DFT results

| Compound | System | Theory | Remark | Bulk-referenced ionization potential on the side with the higher vacuum level [eV] | Bulk-based ionization potential (IP) of the surface with lower E_vac [eV] |
|---|---|---|---|---|---|
| vacuum-separated HfO2 (110) slab containing 8 cation planes and constructed from the non-centrosymmetric orthorhombic structure (space group Pca2_1) | polar c axis, coverage of 3 HCl per 36 Å² on each face | one-shot HSE06 on r2SCAN+rVV10 orbitals and geometries | this method missed its lab check; some molecules are loosely bound and turn easily; sensitive to the arrangement of H; the k-mesh can miss a band edge | 9.45 | 9.28 |